Within SCAN, Ca₂Mg₄AsBi₃ (#8) is found to have a CBM effective mass of 0.07 mₑ.
Within PET-OMat-S (machine-learned potential), Ga2AlN3 (P3m1) (+6.75% shear strain between [1-100] and [0001]) is found to have an E(ε) − E(0) of 16.46 meV per atom and a shear stress of 6.911 GPa.
Within PBE, ordered Cd₀.₅Mg₀.₅Te (#156) (at 1.5 GPa) is found to have a computed minimum direct band gap of 1.506 eV.
A sheet of InGaS2 was studied in r²SCAN, where its lowest optical phonon frequency at Γ (imaginary shown as negative) equals 56.97 cm-1.
Within PBE, Li2ZrWO6 (R3) (-4.5% biaxial strain in the (0001) plane) is found to have a directional harmonic mean hole mass ⟨1/mh*⟩⁻¹ of 1.737 mₑ, an E(ε) − E(0) of 32.97 meV per atom and an average in-plane normal stress (+ tensile, − compressive) of -10.97 GPa.
beta-lithium sulphate (-2.25% uniaxial strain along [010]) was studied in PBE+D3, where its computed bandgap energy equals 6.33 eV.
FeB-type MnB (Pnma) was studied in PW91, where its DOS near EF (about ±0.2 eV) equals 0.509 states/eV per atom, its spin polarisation in the vicinity of the Fermi level equals 28.22 % and its largest atomic spin magnetic moment equals 1.923 Bohr magnetons.
Within PBE, half-Heusler TiNiGe is found to have a directional harmonic mean hole mass ⟨1/mh*⟩⁻¹ of 0.872 mₑ, a modulus of rigidity (Hill average) of 83.12 GPa, an aggregate Young's modulus Y (VRH) of 209.4 GPa, a stiffness matrix element C11 of 238.7 GPa and a stiffness matrix element C12 of 98.41 GPa.